## CsV2P2 (I4/mmm)
MACE-MPA-0 (machine-learned potential) results
elastic tensor component C44: 39.56 GPa
ν_VRH: 0.261
vL (polycrystal): 4.292 km/s
shear sound speed (polycrystalline): 2.441 km/s
θD from elastic constants: 286.5 K

## Al5P3As2 (R3m)
MACE-MPA-0 (machine-learned potential) results
elastic tensor component C44: 35.43 GPa